First-principles data

crystal; space group; system; functional; remark; result
calcium rhodium indium antimonide (Ca2Rh4InSb3); C222; Pb at the Sb position (Pb_Sb) (4-fold site), 1 out of 9; DFT-HSE06; -; near-Fermi-level density of states (DOS, window half-width ≈ 0.4 eV) 0.460 states/eV per atom
Ti-Ir-Rh-In compound Ti3IrRhIn3; P-6; neutral Rh-on-In antisite defect (Rh_In), supercell of 24 atoms; DFT-HSE06; -; near-Fermi-level density of states (DOS, window half-width ≈ 0.4 eV) 0.415 states/eV per atom
MnIr7; I4/mmm; neutral Ir vacancy (site 3 of 3), 32-atom cell; r2SCAN+rVV10; -; "near-Fermi-level density of states (DOS, window half-width ≈ 0.4 eV) 0.887 states/eV per atom; cell spin magnetic moment 0.000 μB; largest single-site spin moment (m_max) 3.781 μB"
Ti6V2CN3; Cm; Sn at the Ti position (Sn_Ti) (site 1 of 6), 1 out of 18; DFT-r2SCAN; -; near-Fermi-level density of states (DOS, window half-width ≈ 0.4 eV) 0.607 states/eV per atom
vanadium gallium carbide (V2GaC); P6_3/mmc; Cu at the Ga position (Cu_Ga), 1 out of 8; DFT (LDA); -; near-Fermi-level density of states (DOS, window half-width ≈ 0.4 eV) 0.586 states/eV per atom
BaSr2Cu3As3; R32; -; rev-vdW-DF2; -; near-Fermi-level density of states (DOS, window half-width ≈ 0.4 eV) 0.253 states/eV per atom
strontium copper germanide (SrCuGe); P4/nmm; neutral Sr-on-Cu antisite defect (Sr_Cu), supercell of 24 atoms; DFT-HSE06; -; near-Fermi-level density of states (DOS, window half-width ≈ 0.4 eV) 0.441 states/eV per atom
platinum aluminum silicide (PtAl4Si); P4/mmm; neutral Pt-on-Al antisite defect (Pt_Al), supercell of 24 atoms; SCAN+rVV10; -; near-Fermi-level density of states (DOS, window half-width ≈ 0.4 eV) 0.295 states/eV per atom
Ni-Au-Zn compound NiAuZn6; P4/mmm; neutral O interstitial (O_i), supercell of 32 atoms; DFT-PBEsol; -; near-Fermi-level density of states (DOS, window half-width ≈ 0.4 eV) 0.292 states/eV per atom
MgTa4Rh5; P4/mmm; -; TM; -; near-Fermi-level density of states (DOS, window half-width ≈ 0.4 eV) 0.778 states/eV per atom
Co-Ni-Cu-Al compound CoNi3Cu2Al6; P4mm; Hg at the Al position (Hg_Al) (site 2 of 6), doped with 8.33% mercury; HLE17; -; "near-Fermi-level density of states (DOS, window half-width ≈ 0.4 eV) 0.306 states/eV per atom; spin polarisation of the electronic states near the Fermi level 0.86 %; cell spin magnetic moment 1.311 μB; largest single-site spin moment (m_max) 0.717 μB"
SrSnS2F; P4/nmm; neutral S-on-Sn antisite defect (S_Sn), supercell of 40 atoms; DFT-r2SCAN; -; near-Fermi-level density of states (DOS, window half-width ≈ 0.4 eV) 0.210 states/eV per atom
CoPd2Al3; P4/mmm; Au substituting for Co, 1 in 4; DFT-PBEsol; -; "near-Fermi-level density of states (DOS, window half-width ≈ 0.4 eV) 0.411 states/eV per atom; spin polarisation of the electronic states near the Fermi level -5.55 %; largest single-site spin moment (m_max) 0.548 μB"
rock-salt CdO; -; -; r2SCAN+rVV10; doubtful: the average over energy may be far from the value at the Fermi level itself, and can even change the other way; near-Fermi-level density of states (DOS, window half-width ≈ 0.4 eV) 0.167 states/eV per atom
La2Zn7Ga; P-4m2; neutral Zn vacancy (site 4 of 5), 30-atom cell; DFT-HSE06; -; near-Fermi-level density of states (DOS, window half-width ≈ 0.4 eV) 0.505 states/eV per atom
Nb5Si3; Fmmm; As substituting for Si (9-fold site), 1 in 12; WC; -; near-Fermi-level density of states (DOS, window half-width ≈ 0.4 eV) 0.466 states/eV per atom
Ti5Ta5W2; C2/m; -; HISS; -; near-Fermi-level density of states (DOS, window half-width ≈ 0.4 eV) 0.899 states/eV per atom
TaCuAl6; P4/mmm; neutral Cu vacancy, 32-atom cell; DFT-PBEsol; -; near-Fermi-level density of states (DOS, window half-width ≈ 0.4 eV) 0.508 states/eV per atom
cobalt nickel silicide (Co3NiSi2); Pmn2_1; Fe at the Co position (Fe_Co) (site 2 of 3), 1 out of 12; DFT-HSE06; -; "near-Fermi-level density of states (DOS, window half-width ≈ 0.4 eV) 0.245 states/eV per atom; spin polarisation of the electronic states near the Fermi level -1.15 %; cell spin magnetic moment 15.49 μB; largest single-site spin moment (m_max) 2.813 μB"
Y8CuAu5Zn2; I4/mmm; -; DFT-HSE06; -; near-Fermi-level density of states (DOS, window half-width ≈ 0.4 eV) 0.485 states/eV per atom
Fe-Pt-Ni compound FePt4Ni4; I4/mmm; -; r2SCAN+rVV10; -; "near-Fermi-level density of states (DOS, window half-width ≈ 0.4 eV) 0.704 states/eV per atom; spin polarisation of the electronic states near the Fermi level -50.50 %; largest single-site spin moment (m_max) 3.362 μB"
Mn-Fe-Co compound Mn5FeCo6; Cmmm; -; HISS; -; "near-Fermi-level density of states (DOS, window half-width ≈ 0.4 eV) 0.448 states/eV per atom; spin polarisation of the electronic states near the Fermi level -59.53 %; largest single-site spin moment (m_max) 3.758 μB"
NpOSe; P4/nmm; neutral vacant Np site (Va_Np), supercell of 24 atoms; DFT-r2SCAN; doubtful; "near-Fermi-level density of states (DOS, window half-width ≈ 0.4 eV) 0.740 states/eV per atom; spin polarisation of the electronic states near the Fermi level 64.06 %"
Cu3Au-type Ni3Sn; -; -; BLYP; -; near-Fermi-level density of states (DOS, window half-width ≈ 0.4 eV) 0.833 states/eV per atom